DFT results

Calculations on Zn2SiO4 [I-42m] with HSE06 hybrid DFT yield a heat of formation of -2.18 eV/atom. Experimentally, Zn2SiO4 (R-3) has a formation enthalpy of -1636.7 kJ/mol (298 K). With rev-vdW-DF2, we obtain for SnRu2Mg2 [P4/mbm] (remark: doubtful: it includes the strain energy of another functional's geometry) a heat of formation of 0.08 eV/atom. Calculations on a sheet of NbS2 [P-6m2] (1 layer) with r2SCAN+rVV10 (remark: doubtful: it includes the strain energy of another functional's geometry) yield a heat of formation of -1.20 eV/atom. With HSE06 hybrid DFT, we obtain for Na3Sr3Sb2Bi [P-62m] a heat of formation of -0.93 eV/atom. With MACE-MPA-0 (machine-learned potential), we obtain for Ni2Nb [Cmcm] a heat of formation of -0.26 eV/atom. Calculations on Bi2RhCa [P4/nmm] with PET-OMat-S (machine-learned potential) yield a heat of formation of -0.45 eV/atom. With SevenNet-l3i5+D3(BJ) (machine-learned potential), we obtain for a free-standing 2D crystal of Mn2PbI6 [C2/m] (1 monolayer) a heat of formation of -0.75 eV/atom. With rVV10, we obtain for Ge3Te4 [R-3m] a heat of formation of -0.05 eV/atom.